First-principles data

According to HSE, a complex of Sc incorporated on the Si sublattice and a F interstitial in 4H-SiC (P63mc, no. 186) (4H polytype, charge -1, spin 1/2, on the quasi-cubic site of Si, about C1 symmetry, nucleus: Sc with 1 F at 2.11 Å and 4 C at 2.11 to 2.26 Å, part of the defect, 2.26 Å from the atom with the most spin) (remark: transition-metal guests' couplings missed their lab check; this charge is never the stable one) has a ⁴⁵Sc hyperfine tensor eigenvalue closest to zero of 21.6 MHz, an eigenvalue of the hyperfine matrix A(⁴⁵Sc) with the middle absolute value of 26.5 MHz, an eigenvalue of the hyperfine matrix A(⁴⁵Sc) with the largest absolute value of 108 MHz and a core-polarisation contribution to A_iso(⁴⁵Sc) of -12.9 MHz.